formula; case; theory; largest harmonic vibrational wave number ν̃ [cm-1]
aqueous [Al(C10H12N2O8)]⁻; "distorted octahedral, singlet, ligand bound by 2 amine N and 4 carboxyl O; ligand, in any protonation state: ethylenediaminetetraacetate"; B3LYP-D4/C-PCM with no outer waters; 3144
aqueous C3H6NO2⁻ ion; "singlet; ligand, in any protonation state: β-alaninate"; B3LYP-D4/C-PCM with no outer waters; 3560
aqueous-phase [Zn(C3H6NO2)(H2O)4]+; "octahedral, singlet, ligand bound by 1 amine N and 1 carboxyl O; ligand, in any protonation state: β-alaninate"; B3LYP-D4/C-PCM with no outer waters; 3832
[B(C6H4O2)(OH)2]⁻(aq); "tetrahedral, singlet, ligand bound by 2 phenolic O; ligand, in any protonation state: catecholate"; B3LYP-D4/C-PCM with no outer waters; 3826